Calculated properties

Crystal	Space group	Case	Functional	Result
AlGaBP3	No. 6	-	SevenNet-0+D3(BJ) (machine-learned potential)	longitudinal acoustic velocity (polycrystalline average) 6.644 km/s; transverse wave speed c_T in a polycrystalline solid 3.273 km/s; θ_D^el 426.1 K
In3Al2P2As3	No. 8	-	r²SCAN	cell parameter a 13.70 Å; cell length b 4.138 Å; length of lattice vector c 10.11 Å; β angle of the conventional unit cell 119.3 °
GaAl2P3(11-20) slab	No. 156	5.8 Å thick film	GGA-PBEsol	E_vac − E_CBM 5.21 eV
A15 Nb3Pb	No. 223	-	GGA-PBEsol	ω_max(Γ) of the simulation cell 188.4 cm^-1